DFT results

HSE06 gives LaRuSn in P4/nmm a formation energy of -0.7 eV atom⁻¹.
AM05 predicts that Ba6Se3Te2S in C2/m (remark: doubtful: it includes the strain energy of another functional's geometry) has a formation energy of -1.9 eV atom⁻¹.
AM05 gives ScMg3 in P63/mmc a formation energy of 0.0 eV atom⁻¹.
MACE-MPA-0 (machine-learned potential) gives Na2CuAsS4 in I-42m a formation energy of -0.5 eV atom⁻¹.
LDA gives Ta4AlGe in I422 a formation energy of -0.3 eV atom⁻¹.
HSE06 predicts that Hf3Si in I4/mmm (remark: doubtful: it includes the strain energy of another functional's geometry) has a formation energy of -0.3 eV atom⁻¹.
TPSS predicts that ZrCo2As2 in I4/mmm (remark: doubtful: it includes the strain energy of another functional's geometry) has a formation energy of -0.5 eV atom⁻¹.
r2SCAN predicts that AgIn2GaF6 in P-3m1 has a formation energy of -2.1 eV atom⁻¹.
PBEsol gives RuIrGa2 in P4/mmm a formation energy of -0.4 eV atom⁻¹.
HSE06 predicts that Ga3AlN3As in P3m1 has a formation energy of -0.4 eV atom⁻¹.
PBEsol gives YAgS2 in P2/m a formation energy of -1.4 eV atom⁻¹.
PET-OMat-S (machine-learned potential) predicts that Cd3Zn4Se7 in R3 has a formation energy of -0.7 eV atom⁻¹.
SevenNet-0 (machine-learned potential) predicts that InAl3P3Sb in P3m1 has a formation energy of -0.4 eV atom⁻¹.
r2SCAN predicts that SrTiIrIn in F-43m has a formation energy of -0.1 eV atom⁻¹.
optPBE-vdW gives MgSc2Ir in Fm-3m a formation energy of -0.6 eV atom⁻¹.
MACE-MPA-0 (machine-learned potential) gives Ca2HgGe in Fm-3m a formation energy of -0.6 eV atom⁻¹.
LDA predicts that NbVIr2O8 in Immm (remark: doubtful: it includes the strain energy of another functional's geometry) has a formation energy of -2.1 eV atom⁻¹.
r2SCAN gives CuIn2 in Fm-3m a formation energy of -0.1 eV atom⁻¹.
LDA predicts that MgZnSe2 in R-3m has a formation energy of -0.8 eV atom⁻¹.
OFR2 predicts that MgLi2SiTe4 in I-42m has a formation energy of -0.6 eV atom⁻¹.
optB88-vdW predicts that VZr2S3Se3 in P3m1 (remark: doubtful: it includes the strain energy of another functional's geometry) has a formation energy of -1.3 eV atom⁻¹.
r2SCAN predicts that Ga4Al2BAs7 in R3m has a formation energy of -0.4 eV atom⁻¹.
LDA predicts that BaSr3C8 in C2 (remark: doubtful: the cell isn't fully relaxed) has a formation energy of 0.2 eV atom⁻¹.
HSE06 gives FeNiO3 in R-3 a formation energy of -1.3 eV atom⁻¹.
PBEsol gives CsRb3Se2 in P-4m2 a formation energy of -1.1 eV atom⁻¹.
LDA gives MoAsP in C2/m a formation energy of -0.4 eV atom⁻¹.
r2SCAN gives Nb3Ni2 in I4/mmm a formation energy of -0.1 eV atom⁻¹.
SG4 gives Nb4ZnC2S in P-6m2 a formation energy of -0.7 eV atom⁻¹.
r2SCAN predicts that ZrNbAl3Ga in R3m has a formation energy of -0.5 eV atom⁻¹.
PET-OMAD-S+D3(BJ) (machine-learned potential) gives W2Mo2S7Se in P3m1 a formation energy of -1.0 eV atom⁻¹.
RPA@r2SCAN gives TaW3Ni2 in Fmm2 a formation energy of 0.1 eV atom⁻¹.
HSE06 gives Ni2CuSb in Fm-3m a formation energy of -0.2 eV atom⁻¹.